Simulation summary

[PW6B95-D3(BJ)//ωB97X-D3(BJ)] gas-phase protolysis Ru(acac)3 + HCl → Ru(acac)2Cl + Hacac, Hacac: acetylacetone (enol), acac: acetylacetonate (remark: the same calculation in ωB97M-V missed its lab check on activation energies): doublet TS enthalpy relative to isolated reactants (T = 298 K) = 74.0 kJ/mol